{"compound": "Ru", "space_group": "P63/mmc", "system": "randomly placed Co atoms on Ru sites, 3.1 per 100 lattice sites, begun with parallel moments, atoms at rest, averaged over directions, two spin channels in parallel", "method": "PBEsol + Kubo-Greenwood", "remark": "spin mixing could raise it; functionals differ widely on it", "electrical resistivity in the T → 0 limit [uOhm cm]": 3.1, "ratio of residual resistivity ρ_0 to defect content [μΩ cm per % of sites]": 0.99}
{"compound": "reaction of adsorbed Al(CH₃)₂Cl with adsorbed CuCl to form adsorbed Al(CH₃)₂Cl₂ and an adsorbed copper atom on Al/Cu-terminated θ-CuAl₂(101)", "method": "rev-vdW-DF2", "remark": "this method puts whole depositions too far uphill", "reaction energy with each species adsorbed separately [eV]": 0.20}
{"compound": "monoclinic (P21/c) Hf0.5Zr0.5O2 with Y on 6.25% of the cation sites and H on 3.12% of the anion sites", "system": "stress-free, one quasi-random Hf15Zr15Y2O62H2 cell", "method": "HSE06", "remark": "not checked against measurements", "computed energy gap (counting any defect levels) [eV]": 5.53}
{"compound": "luzonite AlGa₃As₄", "space_group": "P4̄3m", "system": "phosphorus incorporated on the gallium sublattice, chemically ordered alloy", "method": "HSE06", "full width at half maximum of the emission band at 300 K for electron capture at charge +2 [eV]": 0.23}
{"compound": "β-Si₃N₄(0001) slab with 6.0 F and 6.0 NH per nm² on its surface", "system": "surface F atom (bonded to Si, and to Al of the adsorbate; level with the adsorbate-free surface's top heavy atom) beside intact adsorbed AlMe2Cl, surface coverage 0.67 nm⁻²", "method": "HSE06 ΔSCF on r²SCAN+rVV10 geometries", "remark": "its lab check passed, but had no case like this", "F 1s core-level binding energy (CLBE, from the surface's pre-adsorption vacuum level, aligned to one measured peak) [eV]": 692.90}
{"compound": "C", "space_group": "Fd3̄m", "system": "oxygen-vacancy complex (V(C)–O(C)), overall spin moment 3 μB when the defect charge is -1, 2 μB when it is -2", "method": "HSE06 + one-dimensional multiphonon theory", "remark": "the spin is unsure; a lower electronic state was found; from an extrapolated curve; such values missed their lab check badly, and real capture can be far faster", "direct nonradiative multiphonon electron capture cross section at T = 300 K, initial charge state -1 [cm²]": 9.7e-19, "direct nonradiative multiphonon electron capture cross section at T = 150 K, initial charge state -1 [cm²]": 1e-19, "direct nonradiative multiphonon electron capture cross section at T = 450 K, initial charge state -1 [cm²]": 2.7e-18, "nonradiative electron capture coefficient at 300 K, direct multiphonon emission, for a center initially in charge state -1 [cm³/s]": 1.6e-11, "thermal activation energy of σ_n near 300 K, electron capture at q = -1 [eV]": 0.07}
{"compound": "beryllium and titanium co-doped GaN, rocksalt phase, at 8.33% and 8.33% of the cation sites, respectively", "system": "zero stress, one Ga₄₀Be₄Ti₄N₄₈ special quasirandom structure (SQS)", "method": "LDA", "remark": "not checked against measurements", "a lattice parameter [angstrom]": 4.178}
{"compound": "dissociation of adsorbed CH₃CH₂OH to adsorbed CH₃CH₂O and H on Mo(110) with 2.3 preadsorbed acetylacetonate ligands per nm²", "system": "1.75 nm² cell, acac: acetylacetonate", "method": "RPBE//rev-vdW-DF2", "remark": "the layer has a lower arrangement that the search missed; the barrier may be too high, as the path starts above the reactants' lowest state; the reactant is unbound in this method, so this means little", "activation energy from the adsorbed reactant [eV]": 0.76}
{"compound": "low quartz (SiO₂)", "system": "oxygen divacancy (V(O)–V(O)), total magnetic moment 1 μB for q = +1 and 0 μB for q = 0, metastable configuration at q = +1", "method": "HSE06", "remark": "one charge is never the lowest (negative U)", "ΔQ (+1/0) [amu^½ Å]": 2.53, "ΔR_max between charge states +1 and 0 [angstrom]": 0.26}
{"compound": "an O vacancy holding one H in amorphous In-Sn oxide (In:Sn = 5:1)", "system": "mean over sites", "method": "HISS + transition-state theory with r²SCAN prefactors", "remark": "a learned potential made the glass; not checked against measurements; in r2SCAN it would probably ionise first at some sites", "log10(k/s⁻¹) for the lowest-barrier M–H → hydroxyl conversion at 100 °C, q = +1": -4.3, "log10(k/s⁻¹) for the lowest-barrier M–H → hydroxyl conversion at 250 °C, q = +1": 0.8, "log10(k/s⁻¹) for the lowest-barrier M–H → hydroxyl conversion at 400 °C, q = +1": 3.6}
{"compound": "individual Al ad-atom on Al(111) whose topmost layer has one in four atoms replaced by Pb", "method": "transition-state theory on r²SCAN+rVV10", "remark": "not checked against measurements; the adatom is metastable, as it's lower once it enters or rearranges the surface; the added element's arrangement is assumed; the prefactor is assumed, and may be tenfold off", "adatom-surface atom exchange rate per path at 25 °C [s⁻¹]": 2500, "adatom-surface atom exchange rate per path at 100 °C [s⁻¹]": 240000, "adatom-surface atom exchange rate per path at 250 °C [s⁻¹]": 4.8e+07, "adatom-surface atom exchange rate per path at 400 °C [s⁻¹]": 9.6e+08}
{"compound": "hydrogen-passivated germanium (111) surface", "system": "reaction SiCl2(g) + H* → SiHCl2* (insertion in a surface bond) at a surface Ge atom, surface cell area 1.25 nm²", "method": "transition-state theory on r²SCAN+rVV10", "remark": "not checked against measurements", "log10 of the number of barrier crossings per second per free site from the gas at 1 Torr, 300 °C": 1.3, "log10 of the number of barrier crossings per second per free site from the gas at 1 Torr, 400 °C": 1.3, "log10 of the number of barrier crossings per second per free site from the gas at 1 Torr, 500 °C": 1.4, "common logarithm of the rate constant in s⁻¹ for the adsorbed reactant to cross the barrier at 300 °C": 8.1, "common logarithm of the rate constant in s⁻¹ for the adsorbed reactant to cross the barrier at 400 °C": 8.7, "common logarithm of the rate constant in s⁻¹ for the adsorbed reactant to cross the barrier at 500 °C": 9.2}
{"compound": "hydrolytic Si–O bond cleavage in the titanium silicate cluster SiF₃-OTi(OH)₃ with aqueous H₃O⁺ as the acid", "system": "associative pathway, 3 additional explicit waters, etchant concentration 1 mol/L", "method": "PBE0-D3(BJ)/SMD//B3LYP-D4", "remark": "this method missed its lab check; the metal has fewer neighbors than in many solids, so may react far more easily than its film; the metal may hold too few waters; forms with a further bridge, which can be much lower, were left out", "ΔG‡ at 25 °C (maximum rise in G from the reactants or any prior minimum) [kJ mol⁻¹]": 50.4, "log10 k (Eyring, per bond, k in s⁻¹, 25 °C, 1 M etchant)": 4.0}
{"compound": "α-Al2O3", "space_group": "R-3c", "system": "Cl on O's site next to interstitial O, charge 0, spin 1/2, about C1 symmetry, nucleus: Al with 7 O at 1.87 to 2.18 Å, 1.95 Å from the atom with the most spin", "method": "HSE06", "remark": "this charge is never the stable one", "aluminum-27 nuclear quadrupole coupling eQV_zz/h [MHz]": 2.89, "EFG asymmetry (V_xx − V_yy)/V_zz": 0.41, "∫(ρ↑ − ρ↓) dV over the atom's Voronoi cell [electrons]": -0.008, "s contribution to the site's PAW-sphere spin magnetisation [electrons]": -0.003, "local p-channel spin population (PAW-sphere projection) [electrons]": -0.004, "d-orbital spin population in the atom's PAW sphere [electrons]": -0.001}
{"compound": "wurtzite AlN", "system": "titanium-silicon pair (Ti(Al)–Si(Al)), charge -1, spin 3/2, about C1 symmetry, nucleus: Al with 4 N at 1.89 to 1.96 Å, 2.87 Å from the atom with the most spin", "method": "PBEsol on HSE06 geometries", "remark": "the isotropic part lacks core polarization", "isotropic hyperfine parameter a for ²⁷Al [MHz]": 15.6, "axial part b of the aluminum-27 hyperfine interaction (A∥ = A_iso + 2b) [MHz]": 3.48}
{"compound": "zinc blende GaP", "system": "vacancy-sulfur pair (V(Ga)–S(P)), charge 0, spin 1, about C3v symmetry, nucleus: Ga with 4 P at 2.34 to 2.37 Å, 2.34 Å from the atom with the most spin, mean of 3 alike", "method": "HSE06", "∫(ρ↑ − ρ↓) dV over the atom's Voronoi cell [electrons]": 0.005, "s contribution to the site's PAW-sphere spin magnetisation [electrons]": -0.003, "local p-channel spin population (PAW-sphere projection) [electrons]": -0.003, "d-orbital spin population in the atom's PAW sphere [electrons]": 0.007}
{"compound": "bixbyite-structure In₂O₃(111) fluorinated to 3.4 F per nm²", "system": "reaction In(dmae)* + 2 F* → In vacancy + InF2(dmae)(g) (dmae = 2-dimethylaminoethoxide) at a top In atom (originally bonded to 3 O and 3 F), surface unit cell of 1.78 nm²", "method": "HSE06-D3(BJ)//r²SCAN+rVV10", "remark": "not checked against measurements", "energy change on desorption of the etch product [eV]": 6.05}
{"compound": "gaseous Hf(NMe2)", "system": "name: (dimethylamido)hafnium", "method": "G0W0@ωB97X-D3(BJ)//ωB97X-D3(BJ)", "remark": "not checked against measurements", "E_B of occupied level 7 (numbered from the HOMO, degenerate levels grouped) [eV]": 14.1, "E_B of occupied level 8 (numbered from the HOMO, degenerate levels grouped) [eV]": 15.3, "E_B of occupied level 9 (numbered from the HOMO, degenerate levels grouped) [eV]": 15.8, "E_B of occupied level 10 (numbered from the HOMO, degenerate levels grouped) [eV]": 15.9, "E_B of occupied level 11 (numbered from the HOMO, degenerate levels grouped) [eV]": 20.1, "E_B of occupied level 12 (numbered from the HOMO, degenerate levels grouped) [eV]": 23.1}
{"compound": "the reaction Co(acac)3* → Co(CH3C(O)CHC(CH2)O)(acac)2* + H* on Si-terminated CoSi2(111) precovered with 2.0 acac per nm²", "system": "1.49 nm² cell, acac: acetylacetonate", "method": "RPBE//rev-vdW-DF2", "remark": "it binds differently on the clean surface", "coverage-induced shift of the transition-state energy from its clean-surface value, both relative to the gas phase [eV]": 0.07}
{"compound": "hydroxyl-terminated monoclinic HfO₂(1̄11) with 2.3 terminal and 2.3 bridged OH per nm²", "system": "band of the Mo-O stretch of O bonded to three Hf and Mo (mixed with the symmetric Mo-F stretch of F bonded to Hf and Mo; one mode per cell) at the reacting site after the step O-H* + MoF6 → O-MoF5* + HF, 1.3 nm² supercell", "method": "r²SCAN+rVV10", "remark": "other bonds also changed, which the equation doesn't show; the product may have lower forms", "mean bond distance of the stretching bonds [angstrom]": 2.029, "Cartesian force constant of the bonded pair projected onto the bond axis [eV/Å²]": 6.4, "band composition (share of the assigned motion) [%]": 47}
{"compound": "amorphous In-Ga-Zn oxide (In:Ga:Zn = 1:4:1)", "system": "Ga atom (bonded to 4 O; 3.75 Å from the defect) at an O vacancy holding one H (charge +1; as H on metal; the missing O was bonded to 1 In, 2 Ga and 1 Zn; nearest metals Ga at 1.8 Å, In at 2.3 Å, Ga at 2.8 Å, Zn at 2.9 Å and Zn at 3.2 Å)", "method": "r2SCAN", "remark": "such values missed their lab check; a learned potential made the glass", "gallium-71 quadrupolar coupling C_Q [MHz]": -5.3, "electric-field-gradient (EFG) asymmetry η": 0.41}
{"compound": "WN", "space_group": "Pm3̄m", "system": "Ga impurity, Δμ_i ≤ 0 and vacancy E_f ≥ 0 as the only bounds on the rich limits, no limits from other compounds", "method": "optB86b-vdW on r²SCAN geometries", "remark": "not checked against measurements", "Q_int (equilibrium, W-rich, from the most stable site) [eV]": 5.24, "Q_int (equilibrium, N-rich, from the most stable site) [eV]": 5.24}
{"compound": "Si–N bond cleavage in Si(NH₂)(OH)₂-N(SiH₃)₂ (a silicon nitride cluster model) by OH⁻ with N(CH₃)₄⁺ in aqueous solution", "system": "3 additional explicit water molecules, 1 M preassociated etchant, associative pathway", "method": "ωB97M-V/SMD//B3LYP-D4", "remark": "this method missed its lab check", "free-energy change at 25 °C on going from the separated reactants to the fourth transition state (in which Si–N breaks and H is transferred) [kJ mol⁻¹]": 40.9, "ΔG_PC relative to isolated reactants (T = 25 °C) [kJ mol⁻¹]": -31.9}
{"compound": "Al₃Ru₂", "space_group": "I4/mmm", "system": "free-standing [110] NW (diameter 0.77 nm), 15 atoms per unit cell, composition Al₉Ru₆", "method": "PBEsol + non-self-consistent spin-orbit coupling on rescaled r²SCAN geometries", "density of states at the Fermi level [states/(eV atom)]": 0.496}
{"compound": "β2(2×4) GaAs (001) slab with an otherwise bare surface", "system": "reaction H2(g) + CH3* → H* + CH4(g) (exchange with a surface group; the molecule's H atom bonds to the surface group's C atom, and the rest of the molecule stays on the surface) at a surface Ga atom at the trench's edge, As-H at a neighbouring site, 2.55 nm² periodic surface cell", "method": "HSE06-D3(BJ)//r²SCAN+rVV10", "remark": "not checked against measurements", "activation energy from the adsorbed state [eV]": 1.50, "E_TS − E(separated reactants) [eV]": 1.37, "barrier for the back reaction of the adsorbed products [eV]": 1.43, "overall activation energy, largest rise from any state to a later one, with desorption included [eV]": 1.50}
{"compound": "amorphous GeSe", "system": "reaction Ge-Se + CH3OH → Ge-OCH3 + H-Se of one molecule with one Ge-Se bond, at one 2.36 Å bond picked for a low transition state, with the attacked Ge bonded to 4 Se, and the leaving Se to 2 Ge at an angle of 97° to the bond", "method": "rev-vdW-DF2 on r²SCAN+rVV10 geometries", "remark": "not checked against measurements; a learned potential made the glass", "energy of the pre-reaction complex relative to the gas-phase molecule and the bare glass [eV]": -0.71}
{"compound": "amorphous indium gallium zinc oxide with an atomic ratio of In:Ga:Zn = 10:1:1", "system": "In atom (with a share of the trapped electrons; neighbours O at 2.06, 2.14, 2.15 and 2.45 Å; nearest metal In at 2.85 Å; 2.05 Å from the defect) at an O vacancy (charge 0; the missing O was bonded to 3 In and 1 Zn; nearest metals In at 2.1 Å, In at 2.1 Å, Zn at 2.6 Å, In at 2.9 Å and Zn at 3.7 Å)", "method": "r2SCAN", "remark": "such values missed their lab check, which had only other elements; a learned potential made the glass; the sign means little, as η is near 1", "C_Q(¹¹⁵In) [MHz]": 169, "electric-field-gradient (EFG) asymmetry η": 0.89}
{"compound": "amorphous indium gallium zinc oxide with an atomic ratio of In:Ga:Zn = 1:3:2", "system": "O atom (bonded to 2 Ga and 1 Zn; 1.96 Å from the defect) at interstitial H (charge -1; as a hydroxyl; nearest metals Zn at 2.6 Å, Zn at 2.7 Å, Ga at 2.7 Å, In at 2.8 Å and Ga at 2.9 Å)", "method": "r2SCAN", "remark": "such values missed their lab check; a learned potential made the glass; metals trap two of the electrons, and in HSE06 such forms are almost never as stable as charge +1", "C_Q(¹⁷O) [MHz]": 5.20, "electric-field-gradient (EFG) asymmetry η": 0.46}
{"compound": "free-standing wurtzite (P6_3mc) AlN(101̄0) slab with 6 cation layers", "system": "unpassivated slab, 3×2 in-plane supercell, 1 Ga in place of Al per 92 Å², dopants mid-slab", "method": "r²SCAN on r²SCAN+rVV10 geometries", "remark": "not checked against measurements", "solution energy (taking up wurtzite GaN and giving off wurtzite AlN) [eV per Ga]": 0.046, "size of the change in the vacuum-level discontinuity caused by doping [eV]": 0.00}
{"compound": "the reaction MoBr4* + SiH3* → MoBr3* + SiH3Br* on Mo/Si-terminated tetragonal MoSi2(110)", "method": "harmonic transition-state theory on r²SCAN+rVV10//rev-vdW-DF2", "remark": "the same calculation in rev-vdW-DF2 missed its lab check on barriers", "log10 k_fwd (s⁻¹ per site, unit coverages) at 200 °C": 6.3, "log10 k_fwd (s⁻¹ per site, unit coverages) at 300 °C": 7.6, "log10 k_fwd (s⁻¹ per site, unit coverages) at 400 °C": 8.6, "common logarithm of the rate constant of the back reaction in s⁻¹ per site, at 300 °C and unit coverages": 13.1}
{"compound": "CoSi", "space_group": "P213", "system": "interstitial H, most stable site, H next to 3 Co and 3 Si", "method": "r2SCAN", "remark": "rough, from a coarse k-mesh", "relaxation volume [Å3]": 2.3}
{"compound": "amorphous InGaZnO4 (cooled at 3 K/ps)", "system": "In atom (bonded to 6 O; 3.48 Å from the defect) at an O vacancy with one H 3.6 Å away (charge -1; as H on metal; the missing O was bonded to 2 In and 1 Zn; the metals nearest to the vacant site are Zn at 1.4 Å, Ga at 1.5 Å, In at 2.4 Å, Zn at 2.9 Å and Zn at 3.5 Å)", "method": "r2SCAN", "remark": "such values missed their lab check, which had only other elements; a learned potential made the glass; metals trap two of the electrons, and in HSE06 such forms are almost never as stable as charge +1", "C_Q(¹¹⁵In) [MHz]": -127, "electric-field-gradient (EFG) asymmetry η": 0.52}